gas-phase dissociative ionization e⁻ + InMe(SiMe3) → In(SiMe3) + CH3⁺ + 2 e⁻ / B2GP-PLYP-D3(BJ)//ωB97X-D3(BJ) (remark: not checked against measurements) / thermodynamic threshold (T = 0 K): 11.12 eV
the gas-phase ion-pair formation e⁻ + Ru(allyl)I(CO)2 → RuI(CO)2⁻ + allyl⁺ + e⁻ / ωB97M-V//ωB97X-D3(BJ) (remark: not checked against measurements) / thermodynamic threshold (T = 0 K): 7.87 eV